SnPb3STe3 (space group Pmm2)
functional: optB88-vdW
remark: doubtful
conduction-band effective mass: 0.79 mₑ

Ba4SbCl5 (space group Immm)
functional: N12
remark: doubtful: it includes the strain energy of another functional's geometry
heat of formation: -2.08 eV atom⁻¹

Cu2ZnSiS2Se2 (space group Fmm2), -3% equibiaxial strain in (001)
functional: PBEsol
V/N: 18.6 A^3/atom

LaCuPdIn (space group R3m)
functional: HSE06
density of electronic states g(E) within roughly 0.2 eV on either side of the Fermi level: 0.634 states/eV per atom
⟨vF⟩: 5.383 10⁵ m/s

CdSn3O4 (space group Amm2), +2% equibiaxial strain in (001)
functional: HSE06+D3(BJ)
remark: without LO-TO splitting
ω_max(Γ): 511 cm-1

CdHgZn2S4 (space group R3m)
functional: PBEsol
Debye characteristic temperature from elastic data: 246.7 K

HfCuGe (space group P63/mmc)
functional: r2SCAN
product of resistivity and electron mean free path along the c direction: 10.32 10⁻¹⁶ Ω m²

GaAl4AsSb4 (space group R3m), -1.5% equibiaxial strain in (0001)
functional: HSE06
V/N: 27.4 A^3/atom

BaSr3Te2Br4 (space group Pm)
functional: r2SCAN0
remark: doubtful: it includes the strain energy of another functional's geometry
alloy formation enthalpy from the R-3m parent compounds Sr2TeBr2 and Ba2TeBr2: 4.162 meV per atom

SrZnOTe (space group P63mc), +0.75% equibiaxial strain in (10-10)
functional: MACE-MPA-0 (machine-learned potential)
V/N: 24.3 A^3/atom

BaSr2Y4O9 (space group R3)
functional: r2SCAN
heat of formation: -3.49 eV atom⁻¹

Li3Tl (space group Fm-3m), under an applied pressure of 3 GPa
functional: BEEF-vdW
lowest q = 0 optical phonon frequency ν_opt (minus sign if imaginary): 224.2 cm-1